Simulation summary

TM predicts that the point defect Cl$_\text{O}$ (site 2 of 6) in NbTi$_{3}$O$_{8}$ (Pmm2, #25) (1 in 16) has a density of states N(E) averaged over approximately E$_{F}$ ± 0.4 eV of 0.409 states/eV per atom. r²SCAN+D3(BJ) gives Zr4GaSi (I422) a density of states N(E) averaged over approximately E$_{F}$ ± 0.4 eV of 0.757 states/eV per atom. optPBE-vdW gives the point defect F$_\text{O}$ in infinite-layer CaCuO$_{2}$ (1 in 16) a density of states N(E) averaged over approximately E$_{F}$ ± 0.4 eV of 0.165 states/eV per atom. SG4 gives Ru$_{2}$Si (Pnma, #62) a density of states N(E) averaged over approximately E$_{F}$ ± 0.4 eV of 0.794 states/eV per atom. DFT (LDA) predicts that Fe$_{2}$Co (P$\bar{3}$m1, #164) has a density of states N(E) averaged over approximately E$_{F}$ ± 0.4 eV of 1.077 states/eV per atom, a spin polarisation of the electronic states near the Fermi level of -29.00 % and a maximum site-projected spin moment of 2.417 Bohr magnetons. DFT (r2SCAN) predicts that Nb$_{2}$AlSb$_{3}$ (P$\bar{4}$m2, #115) has a density of states N(E) averaged over approximately E$_{F}$ ± 0.4 eV of 0.252 states/eV per atom. DFT-PBEsol gives TaNb$_{2}$C$_{2}$ (R$\bar{3}$m, #166) a density of states N(E) averaged over approximately E$_{F}$ ± 0.4 eV of 0.402 states/eV per atom. r²SCAN+SOC gives the neutral point defect V$_\text{Hf}$ in ordered Hf$_{0.5}$Ti$_{0.5}$N (R$\bar{3}$m, #166) (28-atom cell) a density of states N(E) averaged over approximately E$_{F}$ ± 0.4 eV of 0.286 states/eV per atom. hybrid DFT (HSE06) predicts that Mg6In2N (P4/mmm) has a density of states N(E) averaged over approximately E$_{F}$ ± 0.4 eV of 0.270 states/eV per atom. SOGGA predicts that the point defect Sb$_\text{Te}$ (site 1 of 3) in ordered In$_{2}$S$_{0.5}$SeTe$_{1.5}$ (Cm, #8) (1 in 9) has a density of states N(E) averaged over approximately E$_{F}$ ± 0.4 eV of 0.320 states/eV per atom. hybrid DFT (HSE06) gives Nb$_{2}$MoN$_{3}$ (P$\bar{6}$m2, #187) a density of states N(E) averaged over approximately E$_{F}$ ± 0.4 eV of 0.323 states/eV per atom. r²SCAN-L predicts that Fe4Pt2Ni (I4mm) has a density of states N(E) averaged over approximately E$_{F}$ ± 0.4 eV of 0.875 states/eV per atom, a spin polarisation of the electronic states near the Fermi level of -21.39 % and a maximum site-projected spin moment of 2.842 Bohr magnetons.